Relaxed structures from a DFT study of interstitial C at the 30° Shockley partial in Ge (Fd-3m)

They can include metastable forms and reference structures, such as a clean host or a free molecule. Learned potentials proposed many of the starting structures, and made any amorphous part.

The host after the guest has left (Ge576), relaxed in r2SCAN:
576
Lattice="21.4749 -19.7064 0.976 20.3655 19.7064 -0.8394 0 0 16.0607" pbc="T T T"
Ge 12.508 9.426 -0.343
Ge 28.777 10.243 -0.271
Ge 14.835 10.278 -0.25
Ge 14.84 12.767 -0.261
Ge 17.226 6.149 -0.165
Ge 26.503 6.959 -0.167
Ge 19.522 9.422 -0.156
Ge 26.475 9.409 -0.186
Ge 17.19 13.549 -0.162
Ge 17.283 3.69 -0.088
Ge 24.257 3.684 -0.055
Ge 24.197 6.138 -0.12
Ge 19.548 6.963 -0.13
Ge 21.844 10.236 -0.144
Ge 21.846 12.695 -0.125
Ge 24.164 13.512 -0.143
Ge 17.23 16.018 -0.103
Ge 24.197 15.969 -0.084
Ge 19.581 16.822 -0.054
Ge 21.953 2.862 -0.037
Ge 19.764 -0.411 0.095
Ge 15.202 0.407 0.081
Ge 22.068 0.407 0.078
Ge 17.589 -3.685 0.227
Ge 19.894 -2.865 0.201
Ge 12.936 -0.427 0.159
Ge 12.968 -2.898 0.292
Ge 26.889 -2.87 0.289
Ge 29.323 -6.956 0.436
Ge 10.745 -6.299 0.466
Ge 31.658 -6.105 0.537
Ge 10.738 -3.893 0.463
Ge 31.662 -3.614 0.491
Ge 8.41 -7.03 0.588
Ge 6.136 -2.899 0.701
Ge 34.018 -2.791 0.839
Ge 6.199 -0.413 0.871
Ge 3.944 0.429 0.958
Ge 41.195 -0.407 1.052
Ge 38.872 0.44 1.082
Ge 4.229 2.886 1.198
Ge 6.599 3.686 1.282
Ge 6.645 6.153 1.37
Ge 34.223 -0.372 1.466
Ge 34.538 3.836 1.555
Ge 34.571 6.26 1.581
Ge 8.995 6.937 1.583
Ge 11.344 10.264 1.641
Ge 13.713 6.138 1.746
Ge 29.95 7.038 1.722
Ge 29.939 9.469 1.725
Ge 9.595 -0.651 1.797
Ge 11.436 2.811 1.756
Ge 32.25 3.017 1.783
Ge 13.758 3.672 1.836
Ge 27.667 6.161 1.84
Ge 16.038 6.973 1.816
Ge 16.019 9.443 1.774
Ge 25.316 10.226 1.831
Ge 18.351 10.251 1.839
Ge 25.31 12.676 1.847
Ge 18.465 2.866 1.946
Ge 27.715 3.707 1.907
Ge 20.717 6.141 1.89
Ge 23.032 6.956 1.887
Ge 23.003 9.411 1.863
Ge 18.358 12.716 1.851
Ge 20.689 13.525 1.884
Ge 20.734 15.985 1.945
Ge 23.061 16.808 1.941
Ge 25.423 2.87 1.962
Ge 20.779 3.684 1.958
Ge 16.295 -0.414 2.141
Ge 23.249 -0.414 2.093
Ge 30.07 -0.391 2.119
Ge 11.748 0.384 2.139
Ge 18.598 0.413 2.101
Ge 25.543 0.414 2.074
Ge 18.752 -16.811 2.2
Ge 21.08 -15.987 2.17
Ge 21.132 -13.526 2.25
Ge 21.069 -3.685 2.221
Ge 16.422 -2.87 2.232
Ge 23.382 -2.869 2.23
Ge 16.523 -12.669 2.318
Ge 23.459 -12.709 2.266
Ge 16.525 -10.222 2.342
Ge 23.476 -10.246 2.301
Ge 18.836 -9.408 2.3
Ge 25.805 -9.435 2.349
Ge 18.812 -6.955 2.287
Ge 25.793 -6.971 2.332
Ge 21.125 -6.14 2.277
Ge 14.128 -3.703 2.298
Ge 28.079 -3.685 2.339
Ge 14.171 -6.156 2.354
Ge 28.121 -6.151 2.414
Ge 9.577 -3.008 2.436
Ge 30.397 -2.825 2.419
Ge 32.213 0.657 2.44
Ge 30.49 -10.284 2.514
Ge 11.893 -9.446 2.472
Ge 11.879 -7.01 2.489
Ge 32.839 -6.958 2.572
Ge 7.254 -6.223 2.618
Ge 35.184 -6.158 2.748
Ge 7.272 -3.783 2.656
Ge 35.234 -3.691 2.805
Ge 7.567 0.373 2.801
Ge 37.597 -2.886 2.918
Ge 2.807 -0.424 2.941
Ge 0.517 0.423 2.981
Ge 37.887 -0.428 3.141
Ge 35.647 0.421 3.283
Ge 7.797 2.82 3.272
Ge 35.696 2.905 3.468
Ge 10.174 6.076 3.626
Ge 33.418 7.049 3.602
Ge 10.17 3.58 3.688
Ge 31.09 6.301 3.734
Ge 12.51 6.933 3.726
Ge 12.513 9.416 3.675
Ge 31.099 3.894 3.758
Ge 17.218 6.148 3.847
Ge 26.476 9.421 3.835
Ge 14.851 10.234 3.781
Ge 28.786 10.243 3.764
Ge 14.876 12.701 3.786
Ge 14.955 2.857 3.89
Ge 28.872 2.894 3.917
Ge 17.277 3.686 3.929
Ge 24.202 6.142 3.899
Ge 19.543 6.963 3.885
Ge 26.507 6.97 3.855
Ge 19.52 9.424 3.855
Ge 21.843 10.238 3.87
Ge 21.848 12.699 3.886
Ge 17.212 13.517 3.873
Ge 24.17 13.514 3.869
Ge 17.271 15.978 3.942
Ge 24.212 15.974 3.925
Ge 21.957 2.867 3.982
Ge 24.261 3.687 3.966
Ge 19.607 16.808 3.978
Ge 19.796 -0.407 4.107
Ge 26.639 -0.414 4.131
Ge 15.083 0.405 4.131
Ge 22.092 0.412 4.096
Ge 28.9 0.424 4.092
Ge 22.217 -16.817 4.164
Ge 17.631 -15.963 4.231
Ge 24.558 -15.989 4.191
Ge 17.594 -3.687 4.241
Ge 19.896 -2.863 4.216
Ge 12.771 -0.451 4.239
Ge 17.67 -13.508 4.302
Ge 24.616 -13.527 4.275
Ge 19.986 -12.694 4.268
Ge 26.956 -12.717 4.343
Ge 19.992 -10.236 4.302
Ge 22.312 -9.422 4.305
Ge 22.29 -6.964 4.293
Ge 24.611 -6.153 4.323
Ge 17.649 -6.14 4.296
Ge 24.558 -3.695 4.261
Ge 12.97 -2.898 4.315
Ge 26.873 -2.865 4.307
Ge 26.982 -10.247 4.37
Ge 15.365 -9.409 4.361
Ge 15.344 -6.961 4.35
Ge 29.33 -6.953 4.444
Ge 13.061 -10.235 4.455
Ge 29.322 -9.437 4.491
Ge 10.695 -6.165 4.495
Ge 31.668 -6.099 4.536
Ge 10.679 -3.703 4.497
Ge 31.681 -3.604 4.478
Ge 8.402 -7.017 4.618
Ge 6.175 -2.931 4.708
Ge 34.078 -2.86 4.815
Ge 6.38 -0.462 4.818
Ge 4.071 0.405 4.926
Ge 32.308 0.651 4.986
Ge 41.265 -0.428 5.132
Ge 34.452 -0.428 5.196
Ge 39.004 0.424 5.18
Ge 4.249 2.873 5.203
Ge 6.611 3.674 5.277
Ge 6.652 6.145 5.374
Ge 34.589 3.799 5.495
Ge 34.592 6.233 5.565
Ge 8.999 6.932 5.591
Ge 32.302 2.999 5.66
Ge 11.342 10.263 5.651
Ge 11.402 2.791 5.787
Ge 13.701 6.121 5.768
Ge 16.034 6.948 5.841
Ge 29.96 7.008 5.788
Ge 16.026 9.411 5.804
Ge 29.945 9.449 5.767
Ge 13.738 3.651 5.857
Ge 27.716 3.704 5.923
Ge 20.718 6.144 5.906
Ge 27.665 6.157 5.863
Ge 23.032 6.957 5.905
Ge 22.998 9.412 5.88
Ge 18.355 10.232 5.862
Ge 25.311 10.224 5.852
Ge 18.374 12.694 5.881
Ge 25.3 12.675 5.872
Ge 20.7 13.516 5.907
Ge 30.276 -0.363 6.003
Ge 18.469 2.872 5.963
Ge 25.424 2.867 5.987
Ge 20.783 3.687 5.977
Ge 20.753 15.976 5.971
Ge 23.079 16.806 5.959
Ge 16.333 -0.414 6.115
Ge 23.229 -0.416 6.14
Ge 18.627 0.417 6.097
Ge 25.518 0.411 6.132
Ge 18.766 -16.809 6.208
Ge 21.086 -15.976 6.189
Ge 21.064 -3.687 6.237
Ge 16.428 -2.87 6.241
Ge 23.373 -2.871 6.246
Ge 21.136 -13.518 6.267
Ge 16.532 -12.67 6.324
Ge 23.461 -12.699 6.283
Ge 23.48 -10.238 6.316
Ge 18.837 -9.41 6.315
Ge 18.809 -6.957 6.306
Ge 25.803 -6.961 6.344
Ge 21.121 -6.143 6.294
Ge 14.134 -3.706 6.32
Ge 28.103 -3.666 6.342
Ge 11.57 0.357 6.262
Ge 16.526 -10.222 6.356
Ge 25.811 -9.426 6.365
Ge 14.176 -6.159 6.364
Ge 28.136 -6.137 6.42
Ge 30.438 -2.807 6.411
Ge 30.49 -10.288 6.525
Ge 11.89 -9.446 6.465
Ge 11.881 -7.012 6.457
Ge 32.835 -6.959 6.581
Ge 7.242 -6.225 6.649
Ge 9.541 -2.996 6.588
Ge 7.245 -3.787 6.71
Ge 35.187 -6.185 6.759
Ge 35.244 -3.725 6.811
Ge 37.595 -2.892 6.928
Ge 2.89 -0.426 6.931
Ge 7.374 0.41 6.926
Ge 0.608 0.419 6.995
Ge 35.582 0.474 7.145
Ge 37.831 -0.424 7.152
Ge 9.518 -0.643 7.259
Ge 7.757 2.841 7.306
Ge 35.686 2.926 7.461
Ge 10.162 6.079 7.645
Ge 33.434 7.022 7.598
Ge 10.149 3.586 7.71
Ge 31.155 6.138 7.746
Ge 12.501 6.933 7.742
Ge 12.508 9.414 7.688
Ge 31.194 3.666 7.774
Ge 14.849 10.224 7.796
Ge 28.778 10.238 7.783
Ge 14.874 12.689 7.8
Ge 14.966 2.856 7.904
Ge 28.893 2.883 7.924
Ge 17.281 3.692 7.947
Ge 24.198 6.138 7.92
Ge 17.223 6.15 7.872
Ge 19.546 6.963 7.906
Ge 26.505 6.956 7.878
Ge 19.521 9.422 7.881
Ge 26.474 9.407 7.853
Ge 21.842 10.236 7.892
Ge 21.844 12.695 7.914
Ge 17.209 13.515 7.886
Ge 24.161 13.513 7.893
Ge 29.086 0.435 8.034
Ge 21.957 2.863 8.003
Ge 24.264 3.682 7.989
Ge 17.267 15.977 7.956
Ge 24.195 15.971 7.955
Ge 19.608 16.809 7.992
Ge 19.771 -0.409 8.143
Ge 26.78 -0.415 8.107
Ge 15.198 0.408 8.114
Ge 22.08 0.408 8.139
Ge 22.234 -16.815 8.174
Ge 17.635 -15.97 8.24
Ge 24.571 -15.99 8.197
Ge 19.895 -2.865 8.235
Ge 12.931 -0.427 8.191
Ge 17.67 -13.513 8.313
Ge 24.623 -13.528 8.284
Ge 19.985 -12.694 8.284
Ge 19.994 -10.237 8.316
Ge 22.313 -9.421 8.32
Ge 22.295 -6.962 8.306
Ge 24.617 -6.15 8.333
Ge 17.641 -6.141 8.313
Ge 17.589 -3.685 8.259
Ge 24.564 -3.69 8.268
Ge 12.965 -2.897 8.324
Ge 26.884 -2.871 8.309
Ge 26.964 -12.725 8.352
Ge 26.984 -10.253 8.382
Ge 15.36 -9.419 8.375
Ge 15.333 -6.969 8.368
Ge 13.049 -10.237 8.462
Ge 29.322 -9.439 8.502
Ge 29.328 -6.954 8.455
Ge 10.741 -6.295 8.503
Ge 31.665 -6.095 8.548
Ge 10.734 -3.89 8.497
Ge 31.683 -3.597 8.484
Ge 8.409 -7.032 8.632
Ge 6.132 -2.896 8.738
Ge 34.084 -2.859 8.79
Ge 6.189 -0.41 8.914
Ge 34.445 -0.409 9.046
Ge 3.931 0.427 9.008
Ge 41.28 -0.424 9.128
Ge 38.995 0.416 9.179
Ge 4.224 2.884 9.234
Ge 6.595 3.683 9.314
Ge 6.641 6.15 9.401
Ge 34.588 3.763 9.53
Ge 34.59 6.206 9.574
Ge 8.991 6.932 9.612
Ge 11.336 10.259 9.664
Ge 9.59 -0.648 9.828
Ge 11.432 2.811 9.787
Ge 32.334 2.873 9.807
Ge 13.709 6.138 9.779
Ge 29.989 6.968 9.763
Ge 16.02 9.433 9.831
Ge 29.956 9.42 9.76
Ge 13.754 3.672 9.868
Ge 27.747 3.684 9.945
Ge 20.715 6.14 9.925
Ge 27.686 6.141 9.875
Ge 16.036 6.967 9.861
Ge 23.03 6.955 9.922
Ge 23.001 9.411 9.898
Ge 18.35 10.245 9.883
Ge 25.314 10.225 9.865
Ge 18.36 12.708 9.906
Ge 25.309 12.676 9.881
Ge 20.689 13.522 9.929
Ge 18.464 2.867 9.981
Ge 25.45 2.858 9.999
Ge 20.779 3.683 9.993
Ge 20.735 15.981 9.998
Ge 23.061 16.808 9.986
Ge 23.315 -0.412 10.143
Ge 30.171 -0.428 10.107
Ge 18.593 0.412 10.138
Ge 25.642 0.406 10.134
Ge 32.429 0.419 10.108
Ge 18.765 -16.815 10.221
Ge 21.086 -15.985 10.199
Ge 16.291 -0.416 10.174
Ge 11.743 0.384 10.17
Ge 21.136 -13.525 10.279
Ge 16.53 -12.682 10.339
Ge 23.461 -12.71 10.296
Ge 23.476 -10.248 10.329
Ge 18.838 -9.412 10.328
Ge 18.815 -6.957 10.317
Ge 21.13 -6.139 10.306
Ge 14.127 -3.706 10.329
Ge 21.078 -3.682 10.252
Ge 28.072 -3.704 10.348
Ge 16.421 -2.871 10.264
Ge 23.396 -2.868 10.262
Ge 16.526 -10.231 10.368
Ge 25.803 -9.44 10.377
Ge 25.789 -6.977 10.356
Ge 14.17 -6.16 10.385
Ge 28.115 -6.166 10.433
Ge 30.389 -2.869 10.421
Ge 30.483 -10.289 10.542
Ge 11.896 -9.455 10.502
Ge 11.879 -7.017 10.52
Ge 9.575 -3.004 10.47
Ge 32.823 -6.965 10.594
Ge 7.251 -6.219 10.652
Ge 7.271 -3.779 10.69
Ge 35.178 -6.19 10.765
Ge 35.216 -3.735 10.796
Ge 7.567 0.376 10.835
Ge 37.576 -2.904 10.94
Ge 2.805 -0.425 11.01
Ge 0.513 0.416 11.067
Ge 35.614 0.437 11.107
Ge 37.854 -0.446 11.174
Ge 7.796 2.823 11.304
Ge 35.709 2.899 11.487
Ge 33.444 7.01 11.61
Ge 10.169 3.583 11.72
Ge 10.172 6.079 11.657
Ge 12.505 9.424 11.706
Ge 31.176 3.747 11.793
Ge 31.145 6.19 11.769
Ge 12.507 6.939 11.758
Ge 28.792 10.233 11.781
Ge 14.837 10.257 11.824
Ge 14.847 12.736 11.835
Ge 14.952 2.857 11.921
Ge 17.217 6.146 11.886
Ge 24.207 6.137 11.927
Ge 19.54 6.961 11.92
Ge 26.515 6.96 11.881
Ge 19.52 9.422 11.893
Ge 26.482 9.413 11.861
Ge 21.841 10.238 11.904
Ge 21.85 12.698 11.924
Ge 17.19 13.535 11.913
Ge 24.171 13.514 11.903
Ge 21.964 2.863 12.01
Ge 28.914 2.868 11.962
Ge 17.274 3.685 11.963
Ge 24.271 3.68 11.993
Ge 17.231 16 11.987
Ge 24.215 15.974 11.962
Ge 19.576 16.813 12.016
Ge 19.806 -0.41 12.133
Ge 22.109 0.409 12.12
Ge 22.207 -16.819 12.202
Ge 24.549 -15.993 12.227
Ge 19.9 -2.866 12.246
Ge 26.822 -0.409 12.194
Ge 33.605 -0.392 12.178
Ge 15.076 0.405 12.16
Ge 29.159 0.423 12.182
Ge 17.639 -15.963 12.252
Ge 17.674 -13.507 12.328
Ge 24.608 -13.533 12.308
Ge 19.989 -12.691 12.297
Ge 19.996 -10.232 12.331
Ge 22.316 -9.418 12.335
Ge 22.299 -6.958 12.323
Ge 17.65 -6.144 12.325
Ge 17.596 -3.69 12.271
Ge 24.581 -3.684 12.291
Ge 12.969 -2.899 12.345
Ge 26.909 -2.868 12.338
Ge 12.767 -0.452 12.268
Ge 26.947 -12.728 12.375
Ge 26.969 -10.262 12.4
Ge 15.367 -9.418 12.387
Ge 15.344 -6.968 12.378
Ge 24.624 -6.146 12.352
Ge 13.068 -10.264 12.473
Ge 29.303 -9.461 12.521
Ge 29.296 -6.988 12.471
Ge 10.697 -6.169 12.523
Ge 10.68 -3.706 12.526
Ge 31.593 -3.686 12.488
Ge 8.406 -7.025 12.64
Ge 31.618 -6.153 12.564
Ge 33.904 -2.818 12.645
Ge 6.176 -2.927 12.741
Ge 6.387 -0.46 12.856
Ge 4.082 0.406 12.969
Ge 41.167 -0.421 13.199
Ge 4.248 2.875 13.237
Ge 38.863 0.432 13.255
Ge 6.611 3.677 13.31
Ge 6.652 6.146 13.406
Ge 34.618 3.82 13.548
Ge 34.611 6.248 13.596
Ge 8.998 6.936 13.624
Ge 11.338 10.271 13.685
Ge 11.404 2.793 13.817
Ge 32.351 2.985 13.792
Ge 13.699 6.126 13.798
Ge 29.974 6.992 13.785
Ge 16.018 9.427 13.837
Ge 29.951 9.436 13.775
Ge 13.738 3.655 13.888
Ge 20.719 6.141 13.933
Ge 27.676 6.148 13.886
Ge 16.03 6.959 13.874
Ge 23.033 6.954 13.928
Ge 23.002 9.409 13.907
Ge 18.35 10.241 13.893
Ge 25.314 10.222 13.876
Ge 18.363 12.705 13.91
Ge 25.305 12.672 13.898
Ge 20.693 13.521 13.936
Ge 18.47 2.867 13.989
Ge 25.434 2.863 14.012
Ge 20.782 3.684 14
Ge 27.729 3.693 13.952
Ge 20.741 15.982 13.999
Ge 23.071 16.807 13.987
Ge 16.33 -0.417 14.138
Ge 18.622 0.413 14.116
Ge 25.564 0.407 14.138
Ge 18.736 -16.805 14.247
Ge 21.066 -15.979 14.226
Ge 23.261 -0.416 14.152
Ge 32.806 0.618 14.188
Ge 21.126 -13.519 14.301
Ge 23.454 -12.7 14.316
Ge 23.477 -10.237 14.348
Ge 18.843 -9.404 14.345
Ge 18.815 -6.952 14.336
Ge 21.128 -6.139 14.324
Ge 14.134 -3.71 14.349
Ge 21.073 -3.684 14.267
Ge 16.427 -2.872 14.269
Ge 23.386 -2.87 14.275
Ge 30.444 -0.353 14.265
Ge 11.576 0.359 14.292
Ge 16.545 -12.657 14.354
Ge 16.533 -10.213 14.386
Ge 25.809 -9.426 14.397
Ge 25.804 -6.958 14.379
Ge 14.177 -6.163 14.391
Ge 28.115 -3.664 14.384
Ge 11.898 -9.461 14.484
Ge 11.885 -7.024 14.48
Ge 28.139 -6.139 14.457
Ge 30.46 -2.824 14.473
Ge 30.486 -10.285 14.558
Ge 32.811 -6.948 14.612
Ge 9.545 -2.997 14.617
Ge 7.246 -6.226 14.669
Ge 7.251 -3.789 14.735
Ge 35.121 -6.052 14.761
Ge 35.117 -3.527 14.785
Ge 37.502 -2.827 14.944
Ge 2.873 -0.425 14.958
Ge 0.582 0.422 15.019
Ge 7.39 0.412 14.954
Ge 37.467 -0.345 15.156
Ge 9.528 -0.645 15.289
Ge 7.763 2.845 15.337
Ge 35.067 0.615 15.48
Ge 35.64 2.996 15.591
Ge 33.433 7.03 15.633
Ge 10.154 3.591 15.741
Ge 10.165 6.084 15.676
Ge 31.157 3.763 15.803
Ge 31.13 6.206 15.785
Ge 12.504 6.941 15.773
Ge 14.968 2.855 15.931
Ge 28.886 2.892 15.966
Ge 29.034 0.436 16.112
Ge 22.225 -16.815 16.205
Ge 24.565 -15.989 16.228
Ge 26.741 -0.417 16.154
Ge 17.615 -15.966 16.29
Ge 24.62 -13.527 16.315
Ge 19.977 -12.694 16.319
Ge 19.992 -10.235 16.349
Ge 22.295 -6.962 16.339
Ge 17.641 -6.14 16.342
Ge 24.567 -3.69 16.305
Ge 17.658 -13.508 16.351
Ge 26.961 -12.725 16.384
Ge 26.982 -10.253 16.415
Ge 15.362 -9.415 16.406
Ge 22.312 -9.421 16.353
Ge 15.334 -6.966 16.398
Ge 24.617 -6.15 16.369
Ge 13.051 -10.232 16.493
Ge 29.319 -9.439 16.538
